DFT results

Within DFT-r2SCAN, GaIn<sub>4</sub>B<sub>3</sub>Sb<sub>8</sub> (space group P3m1) is found to have a formation energy referenced to the P3m1 phases of InBSb<sub>2</sub> and InGaSb<sub>2</sub> of 0.864 meV per atom.
Within optB88-vdW, GaIn<sub>2</sub>BSb<sub>4</sub> (space group Pm) (remark: doubtful: it includes the strain energy of another functional's geometry) is found to have a formation energy referenced to the P3m1 phases of InBSb<sub>2</sub> and InGaSb<sub>2</sub> of -0.659 meV per atom.